First-principles data

At the GGA-PBEsol level, the band of the torsion of OH bonded to Si (one mode per cell) at the reacting site after the step Mg-O-H* + HfCl4 → Mg-O-HfCl3* + HCl (earlier: MgCp2 binds at O-H and loses Cp as CpH, then H2O replaces the grafted group's Cp with OH, releasing CpH) on α-cristobalite SiO2(101) with 4.9 single silanols per nm² (1.6 nm² cell) (remark: not checked against measurements; the product may have lower forms; less sure, as it couples to atoms that were held) shows an infrared band strength per cell for out-of-plane polarisation of 0.3 km/mol.